Simulation summary

* baddeleyite-type HfO2, complex of W at the Hf position and C at the O position, charge +1, spin 1/2, on the O site with 4 Hf at a mean 2.20 Å, about C1 symmetry, nucleus: O with 3 Hf at 2.03 to 2.14 Å, 2.9 Å from the atom with the most spin: hybrid DFT (HSE06) (remark: this charge is never the stable one) ¹⁷O principal hyperfine coupling constant (smallest in magnitude) -3.51 MHz, intermediate-magnitude principal value of the ¹⁷O hyperfine tensor -3.61 MHz, ¹⁷O principal hyperfine coupling constant (largest in magnitude) -14.1 MHz, core-polarization contribution to the ¹⁷O isotropic hyperfine coupling constant 2.69 MHz